amorphous HfO2 with 6.7 OH per 100 Å² of surface, reaction O-H* + Ru(EtCp)2 → O-Ru(EtCp)* + EtCpH (Ru(EtCp)2 = bis(ethylcyclopentadienyl)ruthenium), 10 Pa gas pressure, 1.19 nm² cell / transition-state theory on rev-vdW-DF2//r²SCAN+rVV10 (remark: this method missed its lab check on sticking probabilities; crowded by its periodic images; one patch of a glass that a learned potential made) / Arrhenius parameter Ea for the rate constant from the adsorbed state at 250 °C: 1.93 eV / log k (base 10, k in s⁻¹) for the surface reaction from the adsorbed state at 250 °C: -6.7
alpha-quartz GeO2, Sb at the Ge position (Sb_Ge), Δμi = 0 for all elements, relative to the elemental phases / rev-vdW-DF2 with HSE06 band edges (remark: not checked against measurements) / formation energy with the Fermi level at midgap: 1.52 eV / most stable charge state with the Fermi level at midgap: 1 e
bcc Mo Σ13 (431)[-111] symmetric tilt grain boundary containing N, one impurity atom per 1.01 nm² / PBEsol (remark: the same calculation in r2SCAN missed its lab check) / segregation energy at the most stable site, relative to an interstitial site in bulk Mo (negative = favorable segregation): -1.65 eV
gas-phase dissociative ionization e⁻ + Sb(NMe2)2 → Sb(NMe2)⁺ + NMe2 + 2 e⁻ / CCSD(T)//ωB97X-D3(BJ) (remark: not checked against measurements) / thermochemical onset at 0 K: 8.89 eV
anatase (TiO2), Se at the O position (Se_O) / r²SCAN with HSE06 band edges (remark: the host's gap is unsure) / (0/2+) defect level above the top of the valence band: 2.41 eV / (0/2+) defect level below the bottom of the conduction band: 1.22 eV
low-cristobalite SiO2(101) with 4.9 single silanol groups per square nanometre, reaction O-Hf(NEtMe)3* + AcOH → O-Hf(NEtMe)2(OAc)* + HNEtMe (co-reactant's ligand exchange; following O-H* + Hf(NEtMe)4 → O-Hf(NEtMe)3* + HNEtMe; the grafted Hf is bonded to one O and one OH of the surface), surface supercell of 1.63 nm² / HSE06-D3(BJ)//r²SCAN+rVV10 (remark: not checked against measurements) / reactant adsorption energy (negative if bound): -0.87 eV / reaction energy for the lowest-energy site found, between separated reactants and separated products: -1.18 eV
vacant N site near the junction of Si2N2O with the (001) surface of Si, 3-coordinated site (all Si) in amorphous Si2N2O, 1.7 Å away from interface 2 / TASK (remark: one site in one model; a nearby site is lower; a lower state of another sort isn't counted; the same calculation in HSE06 missed its lab check) / +1/0 CTL with respect to the VBM of Si: 0.23 eV
the gas-phase dissociative electron attachment e⁻ + SbMe2(SMe) → SbMe2⁻ + SMe / PBE0-D3(BJ)//ωB97X-D3(BJ) (remark: not checked against measurements) / thermochemical onset at 0 K: 1.74 eV
neutral Ga atom interacting with a neutral Au atom in vacuum, ΔE = E_pair − ΣE_atom, lowest electronic state identified / scalar-relativistic Hartree-Fock (remark: not checked against measurements) / pair potential V(r) at r = 0.8 Å: 507.1 eV / pair potential V(r) at r = 0.9 Å: 313.3 eV / pair potential V(r) at r = 1 Å: 198.6 eV / pair potential V(r) at r = 1.1 Å: 127.2 eV / pair potential V(r) at r = 1.2 Å: 80.54 eV / pair potential V(r) at r = 1.3 Å: 50.96 eV
the gas-phase addition MoO2I2 + HCl → MoO(OH)ClI2 / transition-state theory with Eckart tunneling on ωB97M-V//ωB97X-D3(BJ) (remark: not checked against measurements; part of the path wasn't followed, so the barrier may be higher; may be far slower at low pressure) / base-10 logarithm of the high-pressure-limit probability of reaction per collision at 100 °C: -12.7 / base-10 logarithm of the high-pressure-limit probability of reaction per collision at 200 °C: -11.0 / base-10 logarithm of the high-pressure-limit probability of reaction per collision at 300 °C: -9.8 / base-10 logarithm of the high-pressure-limit probability of reaction per collision at 400 °C: -9.0
non-crystalline Si3N4 with 4.3 surface NH2 and 4.3 surface NH per square nanometer, RuO4 adsorbed on a full inhibitor layer of acetic acid (bound by AcOH + NH2* → C2H3O2* + NH3; 4.3 per nm²), 10 Pa gas pressure, 1.16 nm² cell / transition-state theory on rev-vdW-DF2//r²SCAN+rVV10 (remark: not checked against measurements; one patch of a glass that a learned potential made; the slab has a lower form; with estimated vibrations) / log10 of the equilibrium site occupancy (fraction of sites) by the intact molecule at 250 °C, neglecting reactions: -7.0
amorphous SiBCN with 8% H (modelled as Si28B24N54C8H10), reaction Si-C + NH3 → Si-NH2 + H-C of one molecule with one Si-C bond, at one 1.88 Å bond picked as typical, with the attacked Si bonded to 3 N and 1 C, and the leaving C to 1 B and 3 Si at angles of 77°, 99° and 115° to the bond / r²SCAN+rVV10 (remark: barely checked against measurements; the glass is a bond-switching model; other bonds change too; this glass's gap and easiest reactions may be those of defects; probably about 0.2 eV too low, to judge by coupled cluster on molecules; the highest of 2 saddles; the H passes by way of another atom; includes the molecule's move from another atom, where it may react more easily; a higher saddle may lie on the way; the search may have missed a lower form) / E_act with respect to the molecule's most favorable state next to the bond: 3.82 eV
ZnGaInO4 (space group P2/m), O-Mg pair (O_i–Mg_Zn), Ga and Zn ordered in rows, charge +2, C1 symmetry, local vibrational mode: the only one / r2SCAN / mode kinetic energy fraction on the defect O: 0.58 / mode kinetic energy fraction on O at 1.45 Å from the defect's O: 0.29 / mode kinetic energy fraction on O at 1.50 Å from the defect's O: 0.12
As + I dissociation channel of the isolated AsI molecule / r²SCAN-D4//ωB97X-D3(BJ) (remark: not checked against measurements) / BDE at 0 K: 2.26 eV
Al–Ce co-doped polar o-phase Hf0.5Zr0.5O2 (Pca2_1) with Al on 6.25% and Ce on 3.12% of cation sites, compensated by vacancies on 1.56% of O sites, stress-free, Zr15Hf14Al2CeO63 SQS supercell, one configuration / r²SCAN+rVV10 / average volume per cation: 33.34 Å³ / mean polar displacement of the anions from their fluorite sites: 0.252 Å
F⁻-induced Si–Sn bond scission in the SiGeSn model cluster SiH3-SnH3 in water, extra explicit waters: 3, etchant: 1 M, mechanism: associative / ωB97M-V/SMD//B3LYP-D4 (remark: this method missed its lab check; no saddle was found, so a constrained structure stands in for it) / ΔE(TS2, Si–Sn cleavage) relative to separated reactants: -5.1 kJ mol⁻¹ / electronic energy change from the separated reactants to the third transition state, in which a new Si–O bond is formed: -24.4 kJ mol⁻¹